Compound, Case, Functional, Remark, Result
reaction of MoF5 with SiH4 to form Mo(SiH3)F4 and HF in the gas phase, -, ωB97M-V//ωB97X-D3(BJ), not checked against measurements, "ΔH‡ (298 K, doublet path, vs. separated reactants) 138.9 kJ/mol"
dried a-SiO2 substrate with strained Si exposed at the surface and free OH at 1.4 groups/nm², "reaction SiH3Cl → SiH3* + Cl*, cell footprint 1.45 nm²", optB88-vdW//r2SCAN+rVV10, not checked against measurements; one patch of a glass that a learned potential made; the slab has a lower form, energy of the adsorbed products relative to the separated reactants -2.90 eV